First-principles data

[G₀W₀@r2SCAN] Ni₂CaH₂ in I4/mmm, No. 139, start: r²SCAN: quasiparticle weight Z at the Fermi level by G0W0 from r2SCAN = 0.57, narrowing of the bands at the Fermi level by G0W0 from r2SCAN = 23 %, occupied bandwidth by G0W0 from r2SCAN = 10.27 eV
[G₀W₀@r2SCAN] Mn₈Ti₃Sc in R3m, No. 160, start: r²SCAN: quasiparticle weight Z at the Fermi level by G0W0 from r2SCAN = 0.64, narrowing of the bands at the Fermi level by G0W0 from r2SCAN = 4 %, occupied bandwidth by G0W0 from r2SCAN = 7.88 eV